AlMnCr4 (#123) by r²SCAN => plasma frequency ω_p 2.61 eV, rms electron group velocity at E_F 2.89 ×10⁵ m/s, product of resistivity and mean free path 23.2 ×10⁻¹⁶ Ω m², lowest plasma frequency ω_p 2.37 eV, maximum plasma frequency 3.02 eV, resistivity–mean free path product along the best axis 15.3 ×10⁻¹⁶ Ω m²
TiAu3Te4 (#215) by r²SCAN+rVV10 => plasma frequency ω_p 2.58 eV, rms electron group velocity at E_F 3.55 ×10⁵ m/s, product of resistivity and mean free path 26.9 ×10⁻¹⁶ Ω m²
Mn2Tl3KCl9 (#164) by r²SCAN+U+rVV10 => plasma frequency ω_p 0.85 eV, rms electron group velocity at E_F 2.35 ×10⁵ m/s, product of resistivity and mean free path 162 ×10⁻¹⁶ Ω m², lowest plasma frequency ω_p 0.12 eV, maximum plasma frequency 1.04 eV, resistivity–mean free path product along the best axis 109 ×10⁻¹⁶ Ω m²
Pt6TiSb (#123) by r²SCAN => plasma frequency ω_p 2.69 eV, rms electron group velocity at E_F 2.58 ×10⁵ m/s, product of resistivity and mean free path 19.4 ×10⁻¹⁶ Ω m², lowest plasma frequency ω_p 2.56 eV, maximum plasma frequency 2.75 eV, resistivity–mean free path product along the best axis 18.3 ×10⁻¹⁶ Ω m²
Zr2Hf2Mg (#63) by r²SCAN => plasma frequency ω_p 2.18 eV, rms electron group velocity at E_F 2.46 ×10⁵ m/s, product of resistivity and mean free path 28.7 ×10⁻¹⁶ Ω m², lowest plasma frequency ω_p 1.73 eV, maximum plasma frequency 2.70 eV, resistivity–mean free path product along the best axis 20.6 ×10⁻¹⁶ Ω m²
Ir5Ba2B4 (#69) by r²SCAN => plasma frequency ω_p 3.15 eV, rms electron group velocity at E_F 3.87 ×10⁵ m/s, product of resistivity and mean free path 22.5 ×10⁻¹⁶ Ω m², lowest plasma frequency ω_p 2.89 eV, maximum plasma frequency 3.44 eV, resistivity–mean free path product along the best axis 20.4 ×10⁻¹⁶ Ω m²
RhLaSi2 (#63) by r²SCAN => plasma frequency ω_p 4.63 eV, rms electron group velocity at E_F 5.84 ×10⁵ m/s, product of resistivity and mean free path 14.2 ×10⁻¹⁶ Ω m², lowest plasma frequency ω_p 2.66 eV, maximum plasma frequency 5.70 eV, resistivity–mean free path product along the best axis 9.61 ×10⁻¹⁶ Ω m²
Sc2CoPd (P4/mmm) by r²SCAN => plasma frequency ω_p 4.62 eV, rms electron group velocity at E_F 5.39 ×10⁵ m/s, product of resistivity and mean free path 12.9 ×10⁻¹⁶ Ω m², lowest plasma frequency ω_p 4.25 eV, maximum plasma frequency 5.28 eV, resistivity–mean free path product along the best axis 10.2 ×10⁻¹⁶ Ω m²